{"compound": "amorphous Ga-Zn oxide (Ga:Zn = 5:1)", "system": "Ga atom (bonded to 4 O; to 5 O without the defect; 1.69 Å from the defect) at an O vacancy with one H 4.0 Å away (charge +1; as H on metal; the missing O was bonded to 3 Ga; the metals nearest to the vacant site are Ga at 1.7 Å, Ga at 2.1 Å, Ga at 2.4 Å, Ga at 3.0 Å and Ga at 3.4 Å)", "method": "HSE06 on r2SCAN geometries", "remark": "such values missed their lab check; a learned potential made the glass; includes a lasting rearrangement of the glass", "quadrupole coupling C_Q of ⁷¹Ga [MHz]": 17.9}